Calculated properties

HgSnF<sub>8</sub> in Cmmm was studied in r2SCAN+rVV10, where its theoretical lowest direct bandgap equals 1.72 eV.